Simulation summary

| Crystal | Symmetry | Theory | ΔE<sub>f</sub> [eV/atom] |
|---|---|---|---|
| MoFeSi<sub>2</sub> | P2<sub>1</sub> | r2SCAN | -0.24 |
| TlBa<sub>4</sub>In<sub>3</sub>O<sub>10</sub> | Pma2 | r2SCAN | -2.19 |
| Ir<sub>2</sub>Al | P2/m | r2SCAN | -0.61 |
| calcium metatantalate | Pm-3 | r2SCANh | -3.21 |